{"compound": "Hf2NiCu", "space_group": "Amm2", "system": "+1.6% biaxial strain in the (010) plane", "method": "revTPSS", "remark": "doubtful: the average over energy may be far from the value at the Fermi level itself, and can even change the other way", "DOS within ~0.2 eV of EF [states/eV per atom]": 0.988}
{"compound": "Cu5Al3", "space_group": "P-6m2", "method": "PW91", "DOS within ~0.2 eV of EF [states/eV per atom]": 0.249}
{"compound": "Hf2ZrNiSi4", "space_group": "Pm", "system": "-1% uniaxial strain along [010]", "method": "LDA", "DOS within ~0.2 eV of EF [states/eV per atom]": 0.543}
{"compound": "PbCrO3", "space_group": "Pm-3m", "method": "optB88-vdW", "remark": "not the ground state", "DOS within ~0.2 eV of EF [states/eV per atom]": 0.604, "spin polarization near the Fermi level [%]": 99.92, "highest spin magnetic moment among all atomic sites [μ_B]": 1.963, "measured": "ordered moment 2.1 μB (cubic perovskite, for Cr)"}
{"compound": "InB3N4", "space_group": "Imm2", "system": "at 3 GPa", "method": "LDA", "DOS within ~0.2 eV of EF [states/eV per atom]": 0.061}
{"compound": "CoFe", "space_group": "Imma", "method": "PBE", "DOS within ~0.2 eV of EF [states/eV per atom]": 0.619, "average Fermi velocity [10⁵ m/s]": 4.140, "spin polarization near the Fermi level [%]": -54.09, "highest spin magnetic moment among all atomic sites [μ_B]": 2.736, "measured": "CoFe (Pm-3m): ordered moment 2.8 μB (for Fe, ordered alloy, approximate, neutron diffraction and magnetization)"}
{"compound": "KCaWNbO6", "space_group": "F-43m", "method": "LAK", "DOS within ~0.2 eV of EF [states/eV per atom]": 0.240}
{"compound": "WVS2Se2", "space_group": "P3m1", "system": "-2% biaxial strain in the (0001) plane", "method": "PBE+D3(BJ)", "DOS within ~0.2 eV of EF [states/eV per atom]": 0.257, "spin polarization near the Fermi level [%]": -26.61, "highest spin magnetic moment among all atomic sites [μ_B]": 0.692, "elastic strain energy [meV/atom]": 11.20, "mean biaxial stress (tension positive) [GPa]": -4.954}
{"compound": "ZrWC", "space_group": "P3m1", "system": "-1.5% biaxial strain in the (11-20) plane", "method": "PBEsol", "DOS within ~0.2 eV of EF [states/eV per atom]": 0.575, "average Fermi velocity [10⁵ m/s]": 2.235}
{"compound": "Ta3Mn3Sn2", "space_group": "P-6m2", "method": "AM05", "DOS within ~0.2 eV of EF [states/eV per atom]": 0.848, "spin polarization near the Fermi level [%]": -15.69, "highest spin magnetic moment among all atomic sites [μ_B]": 1.808}
{"compound": "PtTe2", "space_group": "P-3m1", "system": "at 3 GPa", "method": "r²SCAN+rVV10", "DOS within ~0.2 eV of EF [states/eV per atom]": 0.385}
{"compound": "beta′-AgZn", "system": "-1% biaxial strain in the (001) plane", "method": "r2SCAN", "DOS within ~0.2 eV of EF [states/eV per atom]": 0.233, "average Fermi velocity [10⁵ m/s]": 14.75, "elastic strain energy [meV/atom]": 1.251, "mean biaxial stress (tension positive) [GPa]": -1.123}
{"compound": "MoWO5", "space_group": "Amm2", "system": "on the lattice of HfWO5", "method": "PBE", "DOS within ~0.2 eV of EF [states/eV per atom]": 0.335}
{"compound": "C15 ZrV2", "space_group": "Fd-3m", "system": "+2.4% biaxial strain in the (001) plane", "method": "AM05", "DOS within ~0.2 eV of EF [states/eV per atom]": 2.010, "elastic strain energy [meV/atom]": 5.982, "mean biaxial stress (tension positive) [GPa]": 2.227}
{"compound": "Na2Al2SiAs", "space_group": "P4mm", "method": "revTPSS", "remark": "doubtful", "DOS within ~0.2 eV of EF [states/eV per atom]": 0.293}
{"compound": "ditantalum silicide", "space_group": "I4/mcm", "method": "PBEsol", "DOS within ~0.2 eV of EF [states/eV per atom]": 0.550, "intraband plasma frequency ωp (isotropic average) [eV]": 3.373, "basal-plane Drude plasma energy ħω_p [eV]": 3.105, "c-axis Drude plasma frequency [eV]": 3.854, "ρ0λ averaged over transport directions [10⁻¹⁶ Ω m²]": 18.20, "ρ0λ within the basal plane [10⁻¹⁶ Ω m²]": 19.46}
{"compound": "Ge5Sn3", "space_group": "P3m1", "system": "-1% biaxial strain in the (11-20) plane", "method": "PBE+D3", "DOS within ~0.2 eV of EF [states/eV per atom]": 0.064, "elastic strain energy [meV/atom]": 1.903, "mean biaxial stress (tension positive) [GPa]": -1.094}
{"compound": "VSiCSn", "space_group": "P3m1", "method": "MS2", "DOS within ~0.2 eV of EF [states/eV per atom]": 0.330, "average Fermi velocity [10⁵ m/s]": 3.672, "spin polarization near the Fermi level [%]": 36.00, "highest spin magnetic moment among all atomic sites [μ_B]": 2.521}
{"compound": "antifluorite Mg2Sn", "space_group": "Fm-3m", "system": "on the lattice of Mg2Pb", "method": "WC", "remark": "doubtful", "DOS within ~0.2 eV of EF [states/eV per atom]": 0.083}
{"compound": "HfSTe", "space_group": "P6_3mc", "system": "on the lattice of MoSTe", "method": "LDA", "DOS within ~0.2 eV of EF [states/eV per atom]": 0.890}
{"compound": "body-centered cubic potassium metal", "method": "PBEsol", "DOS within ~0.2 eV of EF [states/eV per atom]": 0.728, "average Fermi velocity [10⁵ m/s]": 8.464}
{"compound": "Mn2Fe4HgGe", "space_group": "R-3m", "method": "PBE", "remark": "not the ground state", "DOS within ~0.2 eV of EF [states/eV per atom]": 1.419, "spin polarization near the Fermi level [%]": -8.90, "highest spin magnetic moment among all atomic sites [μ_B]": 2.101}
{"compound": "Ti3Mo", "space_group": "Fm-3m", "method": "r2SCAN", "remark": "doubtful", "DOS within ~0.2 eV of EF [states/eV per atom]": 1.309, "average Fermi velocity [10⁵ m/s]": 3.784, "spin polarization near the Fermi level [%]": 20.57, "highest spin magnetic moment among all atomic sites [μ_B]": 1.062}
{"compound": "CuInSn", "space_group": "Amm2", "method": "PBEsol", "DOS within ~0.2 eV of EF [states/eV per atom]": 0.340, "average Fermi velocity [10⁵ m/s]": 11.01}
{"compound": "MoNbTe4", "space_group": "P-6m2", "method": "TPSS", "DOS within ~0.2 eV of EF [states/eV per atom]": 0.570}
{"compound": "HfWN2", "space_group": "P-6m2", "method": "PBE", "DOS within ~0.2 eV of EF [states/eV per atom]": 0.290}
{"compound": "HfTiSe4", "space_group": "Cmmm", "method": "WC", "DOS within ~0.2 eV of EF [states/eV per atom]": 0.149}
{"compound": "HfZrPtSe6", "space_group": "P3m1", "method": "AM05", "DOS within ~0.2 eV of EF [states/eV per atom]": 0.141}
{"compound": "titanium aluminide", "space_group": "P-6m2", "system": "-3% biaxial strain in the (0001) plane", "method": "r2SCAN", "DOS within ~0.2 eV of EF [states/eV per atom]": 0.941, "average Fermi velocity [10⁵ m/s]": 3.544}
{"compound": "BaSi", "space_group": "Cmcm", "method": "LDA+SOC", "DOS within ~0.2 eV of EF [states/eV per atom]": 0.348, "average Fermi velocity [10⁵ m/s]": 2.912}
{"compound": "Ni6In2BiSb", "space_group": "Pmm2", "system": "+1% biaxial strain in the (100) plane, other dimensions held", "method": "rSCAN", "DOS within ~0.2 eV of EF [states/eV per atom]": 0.568}
{"compound": "PbCdSe2", "space_group": "P4/mmm", "system": "at 1.5 GPa", "method": "r2SCAN", "DOS within ~0.2 eV of EF [states/eV per atom]": 0.125}